Simulation summary

ZrO2–Bi2O3–TiO2 glass (62.5 mol% ZrO2, 25 mol% Bi2O3, 12.5 mol% TiO2) by r2SCAN+rVV10 (remark: a learned potential made the glass) -> mass density 6.81 g/cm³
Ga2O3–Al2O3 glass (74 mol% Ga2O3, 26 mol% Al2O3) by r2SCAN+rVV10 (remark: a learned potential made the glass) -> mass density 4.824 g/cm³, Young's modulus E 132.163 GPa, ⟨CN_cation⟩ 4.596, average bond length d_avg 1.873 Å, formation energy per atom (E_form) -2.318 eV atom⁻¹